Calculations on MgAl (space group Pmma) with DFT (r2SCAN) yield a V/N of 18.7 A^3/atom.